First-principles data

At the HSE06 level, the Au_Si–Al_Si center in diamond cubic Si (space group Fd-3m) (charge +1, spin 1/2, about Cs symmetry, nucleus: Si with 3 Si at 2.33 to 2.37 Å and 1 Au at 2.45 Å, 4.12 Å from the atom with the most spin, mean of 2 alike) (remark: rough, as it's sensitive to the k-mesh; the isotropic part lacks core polarization) shows a ²⁹Si isotropic hyperfine coupling constant of -13.1 MHz and an anisotropic HF interaction constant b for ²⁹Si (defined by A∥ = a + 2b) of -9.31 MHz.